crystal  system  theory  remark  switching barrier [meV per 8-atom cell]
NbOI2-type NbOCl2 monolayer  biaxial strain: +4%, polarization reversal: uniform, lattice: fixed  r2SCAN  not checked against measurements  204.93
NbOI2-type NbOBr2 monolayer  uniform polarization reversal at fixed lattice  r2SCAN+rVV10  not checked against measurements  16.34